Simulation summary

Calculations on orthorhombic Ba2CdBiSb (Cmc21, #36) with r2SCAN shifted to the HSE06 gap + SOC yield a calculated absorption onset energy minus bandgap of 0.18 eV, an E_onset (direct absorption, α = 10/μm) of 1.65 eV, a direct optical absorption coefficient α at λ = 589 nm of 28 per μm and an ideal solar cell efficiency for a 0.5 μm thick absorber with direct absorption only of 13.6 %.